rVV10 run on Mn3PtS8 [R-3m, #166], isolated sheet, 2 monolayers (remark: doubtful: the gap is so narrow that the bands may be inverted) finished: hole effective mass (harmonic mean over directions) = 0.347 mₑ
HISS run on LiBa2RuO6 (110) surface [Fm-3m, #225], 8.5 Å thick film finished: net magnetic moment μ = 0.10 μB per atom